* O vacancy with added H and F near the interface of amorphous Al2O3 on bixbyite In2O3(001), 0.0 Å inside the bixbyite In2O3 layer, measured from interface 1: DFT (r2SCAN) (remark: one site in one model; shallow levels aren't counted) stable charge state across the band gap of bixbyite In2O3 2 e